DFT results

When Ti5Sb (space group Cmmm) is calculated with DFT (LDA) (remark: doubtful: it includes the strain energy of another functional's geometry), the energy of formation is -0.25 eV/atom.
We ran DFT-r2SCAN on Fe7Co5PdNi (space group P4mm) and found that its energy of formation is -0.16 eV/atom.
When ordered Sr0.5Ca0.5Ir2In2 (space group Cmmm) is calculated with PET-OMAD-S (machine-learned potential), the energy of formation is -0.25 eV/atom.
When MgSc2SnSi (space group Pmc21) is calculated with LAK, the energy of formation is -0.48 eV/atom.
When ordered Mg0.2Cd0.8Se0.2Te0.8 (space group Cm) is calculated with DFT-r2SCAN, the energy of formation is -0.70 eV/atom.
When Ta2WMn (space group P4/mmm) is calculated with vdW-DF-cx (remark: doubtful: it includes the strain energy of another functional's geometry), the energy of formation is -0.15 eV/atom.
We ran SOGGA on ZrAuGa (space group Pnma) (remark: doubtful: it includes the strain energy of another functional's geometry) and found that its energy of formation is -0.68 eV/atom.
We ran DFT-r2SCAN on ordered ZrRhSb0.25As0.75 (space group P-43m) and found that its energy of formation is -1.14 eV/atom.
When SbAsTe3 (space group C2/m) is calculated with r²SCAN+D4 (remark: doubtful: it includes the strain energy of another functional's geometry), the energy of formation is -0.05 eV/atom.
We ran DFT-HSE06 on ordered As2Sb2Te0.5Se2.5 (space group P2/m) (remark: doubtful: it includes the strain energy of another functional's geometry) and found that its energy of formation is -0.05 eV/atom.
When Sc2NiPtPd2ZnCd (space group I212121) is calculated with MACE-MPA-0 (machine-learned potential), the energy of formation is -0.69 eV/atom.
When HfTiMnRh (space group P4mm) is calculated with r²SCAN+rVV10, the energy of formation is -0.57 eV/atom.
When Zn3TlInSe6 (space group R3) is calculated with AM05 (remark: doubtful: it includes the strain energy of another functional's geometry), the energy of formation is -0.50 eV/atom.
We ran DFT-HSE06 on SrAgCu (space group P-6m2) (remark: doubtful: it includes the strain energy of another functional's geometry) and found that its energy of formation is -0.14 eV/atom.
We ran MS0 on Tl3SeF (space group P21/m) (remark: doubtful: it includes the strain energy of another functional's geometry) and found that its energy of formation is -0.81 eV/atom.
When Ta4CoIr3Ge4 (space group R3m) is calculated with MACE-MPA-0 (machine-learned potential), the energy of formation is -0.28 eV/atom.